First-principles data

| Formula | Space group | Case | Functional | Remark | ¹⁷O hyperfine coupling (Axx + Ayy + Azz)/3 [MHz] | A_dip(¹⁷O) (A∥ = A_iso + 2A_dip) [MHz] |
|---|---|---|---|---|---|---|
| quartz (silica) | P3221 | Si-site Sn complexed with Si-site B (Sn_Si–B_Si), charge 0, spin 1/2, about C1 symmetry, nucleus: O with 1 B at 1.49 Å and 1 Si at 1.65 Å, 2.1 Å from the atom with the most spin | r²SCAN on HSE06 geometries | in a test radical the isotropic part was over 25% off the all-electron value | -59.9 | -70.6 |